Computed values

With RPBE ΔSCF on r2SCAN+rVV10 geometries, we obtain for a surface W atom (bonded to 10 W, and to Cl of the adsorbate; level with the adsorbate-free surface's top heavy atom; one of 6 alike) beside reacted InCl3 (split into In (on W) and 3 × Cl (on W)) on bare W(110) surface (adsorbed at an areal density of 0.88/nm²) (remark: its lab check passed, but had no case like this; other products may be lower) a W 4f7/2 BE (vs. EF, one-point calibration to experiment) of 31.21 eV and an EB(W 4f7/2) − EB(substrate W 4f7/2) of -0.18 eV.